Calculated properties

crystal; symmetry; case; functional; remark; result; lab value
TlAgS₂ (thallium silver sulfide); No. 13; -; HSE06; -; computed energy band gap 1.49 eV; TlAgS2 (phase not stated): band gap 1.1 eV
Ni₂CoS₆ (nickel cobalt sulfide); No. 61; -; r2SCAN; -; "mass density 4.56 g/cm3; ΔE vs. competing phases 8 meV atom⁻¹; cohesive energy Ec 3.96 eV per atom; DOS at the Fermi level 0.17 per eV per atom"; -
PbFe2TeO6; Cmc21; -; r²SCAN+U; -; "mass density 6.72 g/cm3; ΔE vs. competing phases 45 meV atom⁻¹"; -
WMo₂N₆ (tungsten molybdenum nitride); No. 63; -; HSE06; -; computed direct band gap 1.51 eV; -
intermetallic Mn₂Ir; No. 65; -; r2SCAN; -; bulk modulus B0 167 GPa; -
Hf2TeO6; P-1; -; r²SCAN+rVV10; -; ΔHf -2.90 eV per atom; -
Li₃(B₂H₇)(BH₄)₂; No. 1; -; r2SCAN; -; bulk modulus B0 15 GPa; -
Gd₃O₄ (gadolinium oxide); No. 62; -; r2SCAN; -; net magnetic moment μ 0.00 μB per atom; -
CaFeO2; C2/m; -; PBEsol+DMFT at 600 K, paramagnetic; -; "largest single-axis instantaneous local moment from dynamical mean-field theory 3.89 Bohr magnetons; largest screened local moment along one axis from paramagnetic DMFT 3.87 Bohr magnetons; DMFT band gap in the paramagnetic phase 3.2 eV"; -
Hg₂Cd₃Se₅ (mercury cadmium selenide); No. 152; -; r²SCAN+rVV10; -; volume 25.4 Å^3/atom; -
Ag2PtZrO5; P4/mcc; -; r2SCAN; -; "mass density 7.90 g/cm3; ΔE vs. competing phases 206 meV atom⁻¹; cohesive energy Ec 4.78 eV per atom; DOS at the Fermi level 0.36 per eV per atom"; -
GeRuO₃; No. 8; -; r2SCAN; -; ΔHf -1.40 eV per atom; -
ScTiMn₃Ge (scandium titanium manganese germanide); No. 186; j: 1.0, double counting: fixed, bands: pbesol, kelvin: 600; PBEsol+DMFT at 600 K with J = 1 eV and a fixed double counting, paramagnetic; -; "DMFT spectral gap in the paramagnetic state 0.0 eV; DMFT mass enhancement 2.70; coefficient of the T-linear electronic heat capacity per formula unit in DMFT 31.8 mJ/(mol K²); largest screened local moment along one axis from paramagnetic DMFT 1.34 Bohr magnetons; largest single-axis instantaneous local moment from dynamical mean-field theory 2.52 Bohr magnetons"; -
FeSc₂AlO₆ (iron scandium aluminum oxide); No. 157; -; r²SCAN+U; -; "stabilisation energy of the lowest-energy order found (collinear or non-collinear) with respect to the candidate's own magnetic order 15.6 meV per magnetic atom; stabilisation energy of non-collinear magnetic order at fixed crystal structure 19.7 meV per magnetic atom; angle between the nearest non-collinear spins 120 degrees; energy gain of noncollinear order over the lowest collinear state 15.6 meV per magnetic atom; energy gain of noncoplanar order over the lowest coplanar or collinear state 0.0 meV per magnetic atom; stabilization energy of the lowest collinear or noncollinear state relative to the ferromagnet 220 meV per magnetic atom"; -
Au₃HSe₂O₈; No. 12; -; r2SCAN; -; ΔHf -0.45 eV per atom; -
YMn₂Co₂Ga₂Ge₂; No. 107; -; r2SCAN; the magnetic order is undecided; "largest atomic magnetic moment 3.60 Bohr magnetons; magnetization 0.12 T; absolute value of the spin polarization at EF 3 %; energy by which FM order is favored over the best competing order -9 meV per magnetic atom"; -